Relaxed structures from a DFT study of these cases:
- an O vacancy with added 2 F near the interface of amorphous HfO2 on amorphous Al2O3
- an O vacancy near the interface of amorphous HfO2 on amorphous Al2O3

They can include metastable forms and reference structures, such as a clean host or a free molecule. Learned potentials proposed many of the starting structures, and made any amorphous part.

A periodic cell (Al52F2Hf40O157), relaxed in r2SCAN:
251
Lattice="11 0 0 0 11 0 0 0 23.3476" pbc="T T T"
Al 3.309 7.182 0.029
O 0.754 4.532 0.151
Hf 0.053 6.572 0.26
Hf 1.207 9.524 0.333
Hf 4.699 2.297 0.435
O 2.432 0.189 0.53
O 9.67 3.099 0.514
O 3.756 5.472 0.538
O 7.109 7.278 0.631
Hf 8.179 1.849 0.806
Hf 4.522 10.005 0.989
Hf 8.066 8.962 1.104
O 1.751 7.637 1.174
O 10.043 8.232 1.159
O 4.43 7.847 1.331
O 8.604 10.989 1.471
O 7.49 4.995 1.595
O 0.987 1.946 1.678
Hf 5.377 5.827 1.828
O 6.317 9.843 1.821
O 5.073 3.758 1.939
O 4.417 1.145 2.003
O 10.191 5.644 2.018
Hf 0.071 3.778 2.144
O 0.867 9.909 2.336
O 7.068 1.774 2.599
Hf 2.35 0.734 2.749
O 3.429 9.939 2.67
O 1.658 4.418 3.017
Hf 2.906 7.996 3.077
Hf 10.668 8.383 3.142
O 8.45 9.056 3.177
Hf 8.447 5.273 3.345
O 3.916 6.279 3.304
Hf 7.382 10.914 3.39
O 9.552 3.485 3.533
O 6.593 6.465 3.491
Hf 5.304 2.628 3.639
O 1.171 7.215 3.677
O 3.492 1.83 4.12
O 9.435 6.983 4.162
O 7.082 3.955 4.332
O 1.278 0.86 4.449
O 8.992 0.559 4.47
O 4.52 4.223 4.574
Hf 2.626 5.138 4.573
Hf 7.477 7.935 4.724
O 6.353 9.734 4.719
Hf 8.406 2.505 5.042
O 3.217 8.47 4.989
O 10.777 9.166 4.986
O 6.487 1.504 5.095
Hf 10.781 0.109 5.487
O 1.926 3.501 5.543
Hf 5.745 5.542 5.583
O 7.783 6.026 5.693
O 5.788 7.568 5.873
O 4.201 0.233 6.034
O 1.335 6.052 5.984
Hf 4.66 9.257 6.015
Hf 2.655 1.609 6.078
O 10.061 5.08 6.087
Hf 10.533 7.18 6.065
O 10.285 2.091 6.17
O 8.584 8.597 6.224
O 3.828 5.852 6.415
O 1.441 10.981 6.821
O 4.408 2.791 6.916
O 8.084 3.164 6.892
Hf 0.626 4.1 6.961
Hf 5.682 1.22 7.132
O 0.931 8.192 7.3
O 9.917 10.614 7.397
O 7.755 0.806 7.481
O 6.302 5.027 7.469
Hf 8.438 5.107 7.465
Hf 2.571 6.94 7.553
Hf 7.941 9.821 7.59
O 5.895 10.104 7.668
O 1.545 2.383 7.764
O 9.613 6.92 7.845
O 3.721 8.659 7.851
Hf 9.44 1.796 8.085
O 1.501 5.342 8.323
O 10.044 3.813 8.376
Hf 0.648 9.923 8.356
O 3.866 0.773 8.579
Hf 4.943 4.003 8.572
O 6.027 2.318 8.896
O 4.169 5.863 9.293
O 0.003 0.803 9.355
O 3.185 3.467 9.389
O 8.444 9.261 9.383
Hf 4.301 9.961 9.382
Hf 2.225 1.639 9.538
O 8.374 5.498 9.517
O 2.143 10.328 9.721
Hf 9.432 7.324 9.869
O 5.845 8.463 9.947
O 0.052 8.633 9.919
O 8.892 2.182 10.003
O 2.309 7.231 10.065
Hf 2.231 5.157 10.161
O 0.709 3.852 10.439
O 5.884 10.939 10.393
Hf 9.598 4.068 10.516
O 5.615 3.979 10.747
Hf 4.604 7.209 10.759
Hf 5.637 1.892 10.864
O 10.479 6.072 11.056
Hf 7.302 9.649 11.078
O 3.754 1.504 11.197
O 3.683 9 11.206
Hf 10.251 0.924 11.312
Hf 1.546 8.899 11.352
O 1.359 1.516 11.49
O 8.357 7.875 11.489
O 8.272 0.304 11.767
F 2.783 4.037 11.779
O 8.232 4.43 12.04
Al 6.503 4.747 12.028
O 6.118 6.497 11.987
O 10.278 2.781 12.102
O 0.025 10.155 12.085
Al 1.05 3.288 12.159
F 3.339 6.282 12.21
Al 2.753 1.22 12.704
O 6.482 2.106 12.691
Al 10.751 6.277 12.799
O 1.127 7.47 12.878
Al 7.461 7.33 12.967
O 6.827 9.107 12.992
O 0.718 4.824 13.139
O 2.124 10.519 13.25
Al 8.132 1.352 13.323
O 4.286 0.652 13.604
O 9.863 0.783 13.637
O 2.047 2.692 13.579
O 9.054 6.336 13.569
O 6.538 4.618 13.834
Al 2.649 6.731 13.803
Al 0.337 10.686 13.912
Al 8.339 4.552 13.961
O 3.483 8.275 14.108
Al 5.634 1.574 14.188
O 8.627 2.827 14.275
Al 3.582 10.088 14.294
O 7.03 0.493 14.517
O 4.312 5.914 14.526
Al 1.477 4.07 14.722
O 6.723 7.303 14.731
Al 6.826 9.731 14.66
Al 10.211 2.119 14.931
O 0.761 1.105 15.103
Al 5.352 4.648 15.128
Al 4.88 7.578 15.065
O 1.886 5.856 15.162
O 10.775 9.583 15.176
O 5.189 9.533 15.321
O 5.202 2.828 15.382
O 10.797 3.816 15.376
O 8.196 9.173 15.624
O 8.379 5.206 15.795
O 3.112 10.896 15.797
Al 8.18 7.291 15.885
Al 2.171 1.385 16.081
O 2.381 3.248 16.06
O 9.951 7.069 16.222
O 9.512 1.211 16.283
Al 9.282 10.413 16.361
Al 10.207 5.182 16.457
Al 0.027 8.45 16.5
O 4.319 7.382 16.727
O 5.811 4.901 16.889
Al 2.205 6.252 16.89
Al 4.353 10.345 17.026
Al 5.469 2.441 17.166
O 1.596 7.932 17.169
Al 7.604 4.672 17.339
O 5.3 0.768 17.36
O 7.209 2.868 17.383
O 0.666 5.512 17.411
O 7.349 7.177 17.495
Al 8.447 1.645 17.574
O 10.344 9.714 17.621
O 7.997 10.954 17.646
O 2.486 1.58 17.792
Al 2.515 3.415 17.841
Al 5.619 7.657 17.849
O 9.532 4.377 17.942
O 3.16 5.22 17.98
O 5.514 9.371 18.072
O 2.949 10.092 18.205
O 4.387 3.203 18.442
Al 4.889 5.017 18.48
Al 2.108 8.68 18.691
Al 6.872 10.248 18.745
O 1.133 3.562 18.992
O 9.11 2.049 19.131
Al 0.108 5.068 19.079
O 7.583 5.136 19.084
O 5.332 6.612 19.21
Al 10.684 10.39 19.23
Al 2.685 0.523 19.269
Al 7.999 6.968 19.288
O 9.725 6.867 19.519
O 7.648 8.848 19.534
O 0.851 0.638 19.572
Al 8.784 3.837 19.584
O 0.663 8.998 19.675
O 1.1 6.264 19.999
O 3.049 7.934 19.951
O 6.705 0.436 20.119
Al 0.993 2.308 20.218
O 2.745 2.005 20.318
O 5.348 4.46 20.301
Al 3.971 3.229 20.408
O 9.443 10.781 20.395
Al 8.264 1.287 20.542
Al 10.994 7.574 20.471
O 3.783 10.658 20.547
O 10.218 4.245 20.559
Al 2.682 6.325 20.789
O 7.815 3.045 20.863
Al 5.722 6.11 21.012
O 7.28 6.976 21.043
O 2.977 4.551 21.137
Al 3.982 8.9 21.147
Al 7.252 8.716 21.246
Al 5.285 0.321 21.267
O 5.063 2.258 21.435
O 5.666 9.381 21.549
Al 6.378 3.51 21.66
O 4.321 6.989 21.73
O 0.474 2.44 21.921
Al 9.553 10.637 22.142
O 0.069 8.118 22.179
O 8.495 1.027 22.313
Al 10.37 3.897 22.358
O 6.378 5.114 22.45
O 1.94 6.375 22.442
O 8.394 9.323 22.454
O 9.448 5.571 22.732
O 3.122 8.99 22.783
Al 2.508 4.587 22.913
O 0.092 10.979 22.881
O 5.189 0.401 23.043
O 2.829 2.823 23.243
Al 1.352 1.575 23.285
O 6.63 2.735 23.302
Al 7.782 5.758 23.336

A periodic cell (Al52F2Hf40O157, charge +2), relaxed in r2SCAN:
251
Lattice="11 0 0 0 11 0 0 0 23.3476" pbc="T T T"
Al 3.333 7.16 0.018
O 0.774 4.516 0.145
Hf 0.077 6.556 0.245
Hf 1.212 9.495 0.338
Hf 4.701 2.307 0.445
O 2.44 0.16 0.548
O 9.688 3.087 0.507
O 3.79 5.449 0.523
O 7.136 7.259 0.644
Hf 8.184 1.852 0.811
Hf 4.532 9.988 0.974
Hf 8.088 8.952 1.083
O 1.769 7.604 1.18
O 10.076 8.234 1.156
O 4.443 7.823 1.334
O 8.61 10.99 1.478
O 7.5 4.968 1.572
O 0.999 1.921 1.681
Hf 5.391 5.832 1.836
O 6.332 9.829 1.806
O 4.408 1.175 2.032
O 5.089 3.769 1.969
O 10.213 5.644 2.017
Hf 0.089 3.752 2.129
O 0.912 9.852 2.368
O 7.077 1.77 2.63
O 3.472 9.928 2.672
Hf 2.347 0.697 2.759
O 1.678 4.389 3.006
Hf 2.927 7.99 3.077
Hf 10.692 8.32 3.146
O 8.466 9.037 3.17
Hf 8.466 5.259 3.295
O 3.944 6.27 3.337
Hf 7.402 10.891 3.372
O 9.553 3.471 3.51
O 6.625 6.449 3.504
Hf 5.295 2.606 3.648
O 1.211 7.152 3.699
O 3.495 1.798 4.176
O 9.422 6.953 4.182
O 7.104 3.998 4.361
O 8.971 0.567 4.5
O 1.264 0.848 4.453
O 4.494 4.195 4.603
Hf 2.585 5.149 4.57
Hf 7.476 7.94 4.723
O 6.381 9.748 4.75
Hf 8.401 2.522 5.047
O 3.207 8.489 4.992
O 10.785 9.143 4.979
O 6.457 1.569 5.149
Hf 10.765 0.097 5.481
O 1.889 3.494 5.543
Hf 5.724 5.534 5.593
O 7.738 6.092 5.81
O 5.76 7.57 5.854
O 4.189 0.247 6.006
O 1.29 6.015 6.029
Hf 2.621 1.618 6.128
O 9.994 5.063 6.083
Hf 10.494 7.175 6.091
Hf 4.64 9.252 6.052
O 10.298 2.109 6.184
O 8.596 8.59 6.229
O 3.803 5.864 6.407
O 1.399 0.017 6.846
O 8.077 3.155 6.918
O 4.335 2.825 6.961
Hf 0.578 4.099 6.95
Hf 5.663 1.237 7.155
O 0.921 8.174 7.312
O 9.886 10.615 7.406
O 7.716 0.807 7.501
O 6.248 4.985 7.493
Hf 8.399 5.093 7.505
Hf 2.578 6.93 7.58
Hf 7.91 9.819 7.58
O 5.852 10.132 7.68
O 1.582 2.463 7.819
O 9.604 6.89 7.871
O 3.688 8.67 7.876
Hf 9.405 1.79 8.078
O 10.043 3.81 8.411
O 1.465 5.339 8.377
Hf 0.624 9.895 8.354
O 3.766 0.773 8.475
Hf 4.87 4.034 8.617
O 5.908 2.3 8.93
O 0.001 0.809 9.348
O 4.048 5.893 9.254
O 8.381 9.213 9.362
Hf 4.273 10.02 9.441
O 8.347 5.478 9.541
Hf 2.133 1.613 9.583
O 3.175 3.469 9.744
O 2.1 10.309 9.726
Hf 9.415 7.313 9.877
O 5.76 8.447 9.932
O 0.01 8.644 9.93
O 8.846 2.151 9.982
Hf 2.094 5.176 10.202
O 2.268 7.24 10.16
O 5.885 10.989 10.398
O 0.729 3.743 10.543
Hf 9.522 4.026 10.523
O 5.68 4.052 10.65
Hf 4.542 7.201 10.771
Hf 5.5 1.963 10.919
O 10.534 6.026 11.008
O 3.644 1.208 11.065
Hf 7.247 9.625 11.074
O 3.665 8.995 11.235
Hf 10.209 0.802 11.279
Hf 1.541 8.892 11.374
O 8.313 7.833 11.479
O 1.268 1.431 11.566
O 8.353 0.137 11.778
O 8.214 4.474 12.045
O 6.038 6.484 12.024
O 10.112 2.67 12.102
Al 6.46 4.729 12.056
F 3.215 5.83 12.123
O 0.003 10.085 12.123
Al 0.821 3.134 12.229
O 6.726 2.017 12.501
Al 2.776 1.164 12.665
F 4.613 2.958 12.834
Al 10.752 6.25 12.77
O 1.171 7.395 12.856
Al 7.431 7.317 12.966
O 6.783 9.086 12.992
O 0.669 4.752 13.094
O 2.132 10.458 13.243
Al 8.181 1.322 13.319
O 2.118 2.793 13.411
O 4.329 0.566 13.51
O 9.082 6.329 13.564
O 9.869 0.737 13.695
Al 2.699 6.646 13.731
Al 5.581 1.743 13.944
O 6.563 4.551 13.859
Al 0.355 10.658 13.898
Al 8.357 4.55 13.971
O 3.561 8.197 13.973
Al 3.64 10.036 14.234
O 8.676 2.825 14.293
O 6.971 0.567 14.47
O 4.332 5.85 14.455
Al 6.81 9.819 14.625
Al 1.515 4.066 14.688
O 6.744 7.229 14.716
O 0.854 1.159 14.985
Al 10.235 2.111 14.95
Al 4.919 7.521 14.997
Al 5.33 4.558 15.11
O 1.923 5.828 15.114
O 10.823 9.609 15.217
O 5.195 9.474 15.304
O 5.222 2.748 15.419
O 10.849 3.806 15.381
O 8.193 9.197 15.563
O 3.179 10.891 15.745
O 8.434 5.181 15.795
Al 8.193 7.317 15.854
Al 2.237 1.369 16.037
O 2.431 3.217 15.995
O 9.964 7.079 16.212
O 9.632 1.197 16.329
Al 10.243 5.202 16.439
Al 9.295 10.399 16.357
Al 0.048 8.443 16.521
O 4.268 7.297 16.649
O 5.83 4.907 16.85
Al 2.311 6.271 16.838
Al 4.358 10.3 17.002
Al 5.526 2.329 17.162
O 1.623 7.922 17.162
Al 7.593 4.658 17.287
O 7.249 2.851 17.368
O 0.728 5.528 17.373
O 5.383 0.654 17.521
O 7.348 7.183 17.453
Al 8.508 1.645 17.571
O 10.328 9.683 17.637
O 7.998 10.972 17.598
O 2.541 1.558 17.745
Al 2.566 3.39 17.79
Al 5.592 7.59 17.778
O 3.192 5.17 17.935
O 9.608 4.4 17.965
O 5.468 9.286 18.024
O 2.944 10.083 18.171
O 4.437 3.155 18.405
Al 4.913 4.962 18.443
Al 6.75 10.341 18.64
Al 2.118 8.67 18.691
O 1.177 3.539 18.942
Al 0.179 5.048 19.048
O 7.65 5.147 19.031
O 9.141 2.055 19.134
Al 2.701 0.514 19.242
O 5.333 6.565 19.155
Al 8.002 7.063 19.234
Al 10.692 10.386 19.23
O 0.868 0.643 19.526
O 9.715 6.948 19.512
O 7.599 8.932 19.465
Al 8.832 3.837 19.589
O 0.691 9.008 19.684
O 3.077 7.927 19.934
O 1.115 6.27 19.979
O 6.702 0.456 20.112
Al 1.005 2.301 20.198
O 2.764 2.003 20.281
O 5.395 4.439 20.261
Al 4.003 3.216 20.387
O 9.466 10.793 20.403
Al 8.273 1.282 20.537
O 10.279 4.247 20.545
Al 0.009 7.582 20.469
O 3.792 10.655 20.525
Al 2.705 6.321 20.774
O 7.856 3.058 20.868
Al 5.744 6.112 20.972
O 7.267 7.031 20.962
O 3.014 4.545 21.113
Al 3.997 8.895 21.142
Al 7.255 8.779 21.183
Al 5.291 0.33 21.271
O 5.078 2.264 21.44
O 5.667 9.404 21.568
Al 6.405 3.507 21.655
O 4.343 6.981 21.71
O 0.492 2.418 21.906
Al 9.562 10.646 22.148
O 0.103 8.108 22.182
O 8.489 1.027 22.319
Al 10.394 3.88 22.348
O 6.426 5.13 22.398
O 1.964 6.353 22.43
O 8.403 9.321 22.434
O 9.469 5.56 22.721
O 3.133 8.97 22.782
Al 2.529 4.569 22.895
O 0.103 10.969 22.9
O 5.173 0.417 23.053
O 2.834 2.804 23.231
Al 1.358 1.546 23.282
O 6.633 2.751 23.313
Al 7.804 5.748 23.325

A periodic cell (Al52F2Hf40O157, charge +2), relaxed in r2SCAN:
251
Lattice="11 0 0 0 11 0 0 0 23.3476" pbc="T T T"
Al 3.518 7.128 0.001
O 0.781 4.515 0.157
Hf 0.06 6.539 0.269
Hf 1.202 9.515 0.331
O 2.449 0.157 0.515
Hf 4.722 2.264 0.468
O 3.869 5.422 0.548
O 9.689 3.082 0.552
O 6.987 7.211 0.636
Hf 8.178 1.832 0.804
O 9.861 8.059 1.146
Hf 8.002 8.906 1.083
Hf 4.487 10.005 1.05
O 4.369 7.79 1.442
O 8.534 10.934 1.391
O 1.429 7.684 1.469
O 0.996 1.913 1.649
O 7.541 4.971 1.586
Hf 5.481 5.774 1.844
O 6.261 9.774 1.88
O 4.412 1.054 2.014
O 5.122 3.699 1.986
Hf 0.115 3.718 2.142
O 10.283 5.603 2.057
O 0.712 10.008 2.264
O 7.082 1.732 2.594
Hf 2.316 0.688 2.723
O 3.321 9.853 2.729
O 1.748 4.32 3.017
Hf 10.823 8.239 2.972
O 8.48 9.04 3.142
Hf 8.548 5.253 3.335
Hf 3.008 7.904 3.26
O 4.08 6.215 3.445
Hf 7.384 10.852 3.37
O 9.591 3.436 3.505
O 6.706 6.475 3.47
Hf 5.351 2.541 3.678
O 1.291 7.069 3.937
O 3.508 1.746 4.112
O 9.567 6.98 4.107
O 7.118 3.915 4.294
O 9.047 0.487 4.363
O 1.278 0.838 4.414
O 4.556 4.128 4.606
Hf 2.668 5.013 4.574
Hf 7.665 7.951 4.735
O 10.94 9.067 4.849
O 6.437 9.678 4.753
Hf 8.47 2.413 4.974
O 6.56 1.433 5.096
O 3.379 8.283 5.185
Hf 5.886 5.547 5.336
Hf 10.783 10.994 5.37
O 7.988 5.933 5.511
O 1.946 3.477 5.648
Hf 10.832 7.136 5.902
O 5.983 7.495 5.896
Hf 2.687 1.528 6.003
O 10.352 5.001 6.046
O 10.332 1.923 6.071
Hf 4.857 9.195 6.144
O 4.244 0.114 6.163
O 1.573 5.976 6.17
O 8.786 8.572 6.233
O 4.063 5.642 6.561
O 4.407 2.574 6.705
O 1.529 10.952 6.746
O 8.299 3.116 6.833
Hf 0.909 4.189 7.246
O 6.487 4.917 7.205
Hf 8.628 5.063 7.234
O 1.104 8.206 7.241
Hf 5.768 1.094 7.27
O 10.058 10.559 7.358
O 7.857 0.703 7.5
Hf 2.746 6.972 7.552
Hf 8.121 9.688 7.706
O 6.096 9.999 7.696
O 9.973 6.753 7.79
O 1.751 2.39 7.856
Hf 4.811 4.099 7.893
Hf 9.57 1.701 7.963
O 3.893 8.591 8.005
Hf 0.834 9.959 8.258
O 10.197 3.805 8.442
F 7.541 7.68 8.438
O 2.218 5.265 8.567
O 6.131 2.608 8.72
O 4.256 0.759 8.86
O 0.111 0.82 9.326
O 8.215 5.561 9.286
O 3.79 3.168 9.423
O 4.745 5.742 9.39
O 8.887 9.468 9.589
Hf 2.233 1.616 9.695
Hf 9.533 7.247 9.676
Hf 4.355 9.841 9.701
O 2.197 10.437 9.666
O 8.882 2.01 9.848
O 1.702 7.683 9.905
O 0.374 8.361 9.89
Hf 6.454 6.592 10.064
O 5.897 8.478 10.192
Hf 9.19 3.945 10.367
Hf 5.343 2.013 10.541
Hf 3.194 4.791 10.475
O 1.632 3.583 10.592
O 5.945 10.992 10.591
O 10.315 5.832 10.9
Hf 7.415 9.693 11.089
Hf 10.192 0.901 11.221
O 7.476 4.041 11.24
O 8.149 7.568 11.18
O 3.591 1.355 11.265
O 3.563 9.224 11.415
O 4.68 3.894 11.572
Hf 1.614 9.011 11.627
O 1.178 1.385 11.698
O 8.269 0.381 11.803
O 10.224 2.956 11.792
O 6.217 6.195 12.026
F 3.071 6.088 12.085
O 10.899 10.102 12.055
Al 0.952 3.217 12.165
Al 6.171 4.345 12.339
O 6.329 2.22 12.644
Al 10.732 6.114 12.611
Al 2.685 1.19 12.788
O 1.007 7.397 12.824
Al 7.472 7.151 12.925
O 7.228 8.993 12.975
O 0.735 4.762 13.087
Al 8.045 1.446 13.247
O 2.023 10.446 13.331
O 2.197 2.856 13.437
O 9.007 6.043 13.354
O 9.891 0.936 13.545
O 4.163 0.641 13.692
Al 2.587 6.64 13.722
Al 0.248 10.74 13.877
O 6.614 4.536 14.035
Al 5.545 1.579 14.121
O 3.335 8.182 14.103
O 8.67 2.902 14.151
Al 8.353 4.599 14.281
Al 3.574 9.997 14.302
O 6.984 0.515 14.415
O 4.331 5.83 14.409
Al 6.874 9.735 14.554
Al 1.498 4.07 14.711
O 6.786 7.204 14.698
Al 10.216 2.165 14.909
Al 4.857 7.527 14.945
O 0.813 1.189 15.006
O 5.217 9.394 14.998
O 1.897 5.819 15.147
Al 5.297 4.599 15.213
O 10.686 9.687 15.184
O 5.174 2.76 15.446
O 10.781 3.872 15.37
O 8.123 9.222 15.69
O 8.418 5.237 15.926
Al 8.135 7.393 15.945
O 3.121 10.812 15.851
O 2.364 3.199 16.04
Al 2.178 1.345 16.092
O 9.509 1.259 16.245
O 9.928 7.133 16.163
Al 9.247 10.452 16.385
Al 10.241 5.247 16.518
Al 0.018 8.511 16.48
O 4.271 7.298 16.625
O 5.79 4.9 16.931
Al 2.267 6.31 16.854
Al 5.489 2.4 17.227
O 1.591 7.987 17.161
Al 4.205 10.421 17.214
O 7.223 2.898 17.41
Al 7.566 4.726 17.423
O 0.69 5.614 17.439
O 5.344 0.716 17.548
O 7.297 7.149 17.501
O 7.988 0.026 17.645
Al 8.492 1.699 17.586
O 10.329 9.748 17.626
O 2.506 1.541 17.8
Al 2.526 3.395 17.825
Al 5.543 7.611 17.791
O 3.146 5.197 17.942
O 9.581 4.429 18.011
O 5.424 9.331 17.958
O 2.85 10.106 18.328
O 4.366 3.177 18.446
Al 4.839 4.99 18.506
Al 6.731 10.347 18.641
Al 2.027 8.665 18.747
O 1.141 3.573 18.952
O 9.153 2.058 19.148
Al 0.137 5.075 19.088
O 7.588 5.166 19.15
O 5.275 6.604 19.183
Al 7.963 7.037 19.291
Al 10.632 10.407 19.251
Al 2.592 0.551 19.364
O 7.531 8.914 19.443
O 9.679 6.942 19.543
O 0.774 0.686 19.584
Al 8.803 3.851 19.62
O 0.603 9.015 19.719
O 2.99 7.939 20.01
O 6.658 0.448 20.12
O 1.046 6.263 20.113
Al 0.899 2.369 20.224
O 5.295 4.452 20.297
O 2.667 2.046 20.353
O 9.386 10.754 20.41
Al 8.243 1.271 20.527
Al 3.916 3.238 20.464
Al 10.938 7.597 20.525
O 10.266 4.189 20.582
O 3.71 10.688 20.625
O 7.781 3.027 20.825
Al 2.645 6.343 20.872
Al 5.749 6.106 20.97
O 7.25 7.052 21.013
O 2.937 4.575 21.196
Al 7.215 8.799 21.171
Al 3.944 8.925 21.175
Al 5.259 0.323 21.297
O 5.021 2.258 21.472
O 5.621 9.405 21.529
Al 6.364 3.49 21.653
O 4.357 6.98 21.719
O 0.466 2.422 21.953
O 0.097 8.119 22.233
Al 9.518 10.634 22.168
O 8.5 1.054 22.3
Al 10.383 3.867 22.393
O 6.431 5.105 22.384
O 8.348 9.313 22.437
O 2.016 6.429 22.599
O 9.456 5.54 22.738
O 3.148 8.923 22.869
O 0.097 10.948 22.854
Al 2.542 4.569 22.98
O 5.206 0.37 23.08
Al 1.371 1.546 23.262
O 6.634 2.732 23.3
O 2.854 2.804 23.277
Al 7.788 5.747 23.321
